DFT results

Crystal & Symmetry & Case & Functional & Remark & Result \\
\hline
elementary step WO2Cl2* → WO2Cl* + Cl* on the Si termination of tetragonal WSi2(112) at 7.2 nm⁻² H precoverage & - & slab area 1.24 × 10⁻¹⁴ cm² per cell & rev-vdW-DF2 & the saddle has no imaginary mode on a rigid slab; the layer rearranges into a higher form than its reference, and a lower one may exist & tungsten-chlorine distance in the activated complex (bond being broken) 3.46 angstrom; net adsorbate charge at the transition state from Bader analysis -1.50 e; ZPE difference between transition state and initial state -0.01 eV \\
HfZrO4 & Pc & Ga–Al complex (Ga_Hf–Al_Zr), polar orthorhombic phase, Hf and Zr in alternate (001) planes, charge -2, atom: Al with 6 O at 1.87 to 2.09 Å, part of the defect & r²SCAN ΔSCF & such values missed their lab check, which had only other elements & Al 2p core-level binding energy shift relative to substitutional Al on the Hf site in charge state -1 -0.23 eV; Al 2p BE shift due to initial-state effects, relative to the Al-on-Hf defect at q = -1 -0.26 eV; final-state component of the Al 2p CLS (vs. Al_Hf with q = -1) 0.03 eV \\